[r²SCAN] tetragonal RuAcSi₃ (space group No. 107), (110) slab: surface energy γ = 1.21 J/m2
[r²SCAN+rVV10] cubic AlLa₃ (space group No. 221), (221) slab: surface energy γ = 1.01 J/m2